Calculated properties

According to HSE06 on r²SCAN geometries, an O atom (bonded to 1 In and 2 Ga; 3.31 Å from the defect) at an O vacancy holding one H (charge -1; as H on metal; the missing O was bonded to 3 In and 1 Ga; nearest metals Ga at 2.0 Å, Ga at 2.2 Å, In at 2.3 Å, In at 2.3 Å and In at 2.9 Å) in InGaZnO4 in the amorphous phase (remark: such values missed their lab check; a learned potential made the glass; metals trap two of the electrons, and in HSE06 such forms are almost never as stable as charge +1; includes a lasting rearrangement of the glass) has a quadrupole coupling C_Q of ¹⁷O of -4.58 MHz.